| Compound | Space group | Case | Functional | Remark | Surface energy γ [J/m²] |
|---|---|---|---|---|---|
| LiGdTe2 | R-3m | (10-14) surface | r²SCAN | - | 0.3 |
| (101̄0)-oriented Hf₂TiN surface | P6₃/mmc, #194 | - | r²SCAN | - | 1.9 |
| Hf3ZnO | Cmcm | (130) surface | r²SCAN | - | 1.7 |
| (111)-oriented MnCoB surface | Fmmm, #69 | - | r²SCAN | - | 2.3 |
| (210)-oriented C₂SO₄F₄ surface | P2₁/c, #14 | - | r2SCAN+rVV10 | - | 0.1 |
| (210)-oriented VNiSi surface | Pnma, #62 | - | r²SCAN | - | 2.2 |
| (211)-oriented KSnTe₂ surface | I4/mcm, #140 | - | r²SCAN | - | 0.1 |
| (101̄0)-oriented La₅Sb₃ surface | P6₃/mcm, #193 | - | r²SCAN | - | 0.8 |
| V₂C (divanadium carbide) | P3̄m1, #164 | (0001) slab | PBEsol | - | 3.0 |
| (112̄2)-oriented Mg₂MnF₆ surface | P3̄1m, #162 | - | r2SCAN+U | - | 0.7 |
| η2-CuAl | C2/m | (10-1) surface | r²SCAN | - | 1.4 |
| Ca2Ge | Fm-3m | (110) surface | r2SCAN+rVV10 | - | 0.8 |
| MnBe2Si | R3m | (20-25) surface | r²SCAN | - | 1.5 |
| (210)-oriented Laves phase CsBi₂ surface | Fd3̄m, #227 | - | r2SCAN+rVV10 | - | 0.3 |
| (100)-oriented LiCoN surface | Pnma, #62 | - | r²SCAN | - | 0.8 |
| (010)-oriented VFeAs₂ surface | Pmc2₁, #26 | - | r²SCAN | - | 1.1 |
| (101̄)-oriented Ti₅Bi surface | P2₁/m, #11 | - | r2SCAN+rVV10 | - | 1.6 |
| (110)-oriented Sr₃ZnON₂ surface | P4/mmm, #123 | - | r2SCAN+rVV10 | - | 0.7 |
| FeNb4V3Se20 | Pm | (10-1) surface | r2SCAN+rVV10 | - | 0.2 |
| (103)-oriented Fe₂GeSi surface | P4/mmm, #123 | spin-unpolarized | r²SCAN | - | 1.6 |
| (001)-oriented ThTaN₃ surface | Pnma, #62 | - | r2SCAN+rVV10 | - | 1.8 |
| (201)-oriented Nb₇Al₉ surface | P4/mmm, #123 | - | r²SCAN | - | 1.9 |
| (221)-oriented Fe₅Zn₃ surface | Cmmm, #65 | - | r²SCAN | - | 1.9 |
| (101)-oriented BaSi₆ON₈ surface | Imm2, #44 | - | r²SCAN | - | 2.1 |
| (112̄0)-oriented RbW₂O₆ surface | R3m, #160 | - | r²SCAN | - | 0.7 |
| Sc4Ir7Ga6 | Im-3m | (110) surface | r2SCAN+rVV10 | - | 2.1 |
| (011̄5)-oriented Sc₈C₅ surface | R3̄m, #166 | - | r2SCAN+rVV10 | - | 1.6 |
| (111)-oriented CNSOF₅ surface | Pnma, #62 | - | r2SCAN+rVV10 | - | 0.1 |
| (111)-oriented Zr₆Rh₇Ga₁₆ surface | Fm3̄m, #225 | - | PBEsol | - | 1.7 |
| BiBO₃ (bismuth orthoborate) | P2₁/c, #14 | (100) slab | r²SCAN | - | 0.2 |
| (101̄)-oriented AuHf₇O₁₆ surface | P1, #1 | - | r²SCAN | may be polar | 1.4 |
| (111)-oriented B2 ZrPd surface | Pm3̄m, #221 | - | r²SCAN | - | 1.6 |